DFT results

Crystal; Method; Remark; Permeation barrier through the sheet from the upper side, relative to the adsorption site where the atom lands [eV]; Permeation barrier through the sheet from the lower side, relative to the adsorption site where the atom lands [eV]
one K atom on a substrate-free 1H-WSe2 single layer with an isolated Se vacancy in the upper atomic plane of Se; RPBE on r²SCAN+rVV10 geometries; not checked against measurements; 8.67; 8.19